DFT results

RbAlPH (P63mc) / revTPSS / average electron effective mass: 0.42 m_e
Cu3AuZn (C2/c) / PET-OMat-S (machine-learned potential) / average volume per atom: 13.6 Å³ per atom